Crystal; Symmetry; System; Method; Remark; Result
Sc4Ir3 intermetallic; No. 166; -; AM05; -; density of states within about 0.2 eV of the Fermi level 0.593 states/eV per atom
Ru2RhNi2Ga5 intermetallic; No. 166; -0.5% uniaxial strain along [0001]; LDA; -; "density of states within about 0.2 eV of the Fermi level 0.407 states/eV per atom; energy relative to the unstrained cell 0.254 meV/atom; uniaxial stress, positive in tension -1.210 GPa"
tetragonal MoB; -; +3% uniaxial strain along [001]; HSEsol; -; "density of states within about 0.2 eV of the Fermi level 0.263 states/eV per atom; energy relative to the unstrained cell 14.20 meV/atom; uniaxial stress, positive in tension 14.85 GPa"
FeSi2; I4/mmm; -; HISS; -; "density of states within about 0.2 eV of the Fermi level 0.203 states/eV per atom; spin polarisation near the Fermi level 85.91 %; largest spin moment on one atom 2.386 μB; energy relative to the Cmce structure 140.5 meV/atom"
Ag3Cu2NiSb2; R3m; -; GGA-PBEsol; -; density of states within about 0.2 eV of the Fermi level 0.240 states/eV per atom
RhAl7 intermetallic; No. 187; at 10 GPa; WC; -; density of states within about 0.2 eV of the Fermi level 0.339 states/eV per atom
Cr3Si-type AlNb3; -; -1% uniaxial strain along [001]; GGA-PBEsol; -; "density of states within about 0.2 eV of the Fermi level 1.476 states/eV per atom; energy relative to the unstrained cell 0.501 meV/atom; uniaxial stress, positive in tension -1.395 GPa"
Sc2AuGa3 intermetallic; No. 156; +1.8% shear strain between [0001] and [11-20]; r²SCAN; -; "density of states within about 0.2 eV of the Fermi level 0.228 states/eV per atom; energy relative to the unstrained cell 1.284 meV/atom; shear stress 1.240 GPa"
Mg4Pt2Ag intermetallic; No. 166; -1.6% biaxial strain in the (0001) plane; SCAN; -; density of states within about 0.2 eV of the Fermi level 0.348 states/eV per atom
PuNTe; No. 129; +3% biaxial strain in the (001) plane, other dimensions held; r²SCAN; -; "density of states within about 0.2 eV of the Fermi level 0.591 states/eV per atom; spin polarisation near the Fermi level 33.88 %; largest spin moment on one atom 4.102 μB"
Pd2CuIn4 intermetallic; No. 12; at 1 GPa; SG4; -; density of states within about 0.2 eV of the Fermi level 0.352 states/eV per atom
Co5Ni3Fe2; Amm2; -; r²SCAN; -; "density of states within about 0.2 eV of the Fermi level 0.845 states/eV per atom; spin polarisation near the Fermi level -66.07 %; largest spin moment on one atom 2.800 μB"
ScPd2Co intermetallic; No. 123; -; MS2; -; "density of states within about 0.2 eV of the Fermi level 0.242 states/eV per atom; mean Fermi velocity 5.815 10⁵ m/s; spin polarisation near the Fermi level -46.08 %; largest spin moment on one atom 1.765 μB"
barium iron platinum oxide Ba2FePtO6; No. 225; -0.8% biaxial strain in the (110) plane; r²SCAN; -; "density of states within about 0.2 eV of the Fermi level 0.339 states/eV per atom; spin polarisation near the Fermi level -88.85 %; largest spin moment on one atom 3.955 μB; energy relative to the unstrained cell 1.798 meV/atom; mean in-plane stress, positive in tension -2.514 GPa"
Pt2WSe3Te3; No. 8; at 4 GPa; r²SCAN+SOC; -; density of states within about 0.2 eV of the Fermi level 0.597 states/eV per atom
nickel boride NiB4; No. 166; -0.8% biaxial strain in the (0001) plane; GGA-PBEsol; -; "density of states within about 0.2 eV of the Fermi level 0.171 states/eV per atom; energy relative to the unstrained cell 1.327 meV/atom; mean in-plane stress, positive in tension -3.336 GPa"
W5Al intermetallic; No. 12; -; rev-vdW-DF2; -; density of states within about 0.2 eV of the Fermi level 0.540 states/eV per atom
SnCd4Se4Te; R3m; +2.4% biaxial strain in the (0001) plane, other dimensions held; BEEF-vdW; -; density of states within about 0.2 eV of the Fermi level 0.141 states/eV per atom
Ag2F3; P4/mmm; -; HSE; doubtful: the run may have ended in a false, metastable or unconverged electronic or spin state; density of states within about 0.2 eV of the Fermi level 0.262 states/eV per atom
scandium copper oxide Sc3CuO; No. 63; -; LDA; -; density of states within about 0.2 eV of the Fermi level 0.886 states/eV per atom
SrIr3Ga2 intermetallic; No. 191; -; HSE; doubtful; density of states within about 0.2 eV of the Fermi level 0.324 states/eV per atom
Cd4Sb2Se; No. 139; on the lattice of Cd4Sb2S; HSE; -; density of states within about 0.2 eV of the Fermi level 0.305 states/eV per atom
LaIr2Zn2 intermetallic; No. 139; +3.6% shear strain between [100] and [001]; r²SCAN+SOC; -; density of states within about 0.2 eV of the Fermi level 0.457 states/eV per atom
YVNi4 intermetallic; No. 216; -; rMS-RPBEl; not the ground state; "density of states within about 0.2 eV of the Fermi level 0.935 states/eV per atom; spin polarisation near the Fermi level 31.00 %; largest spin moment on one atom 2.330 μB"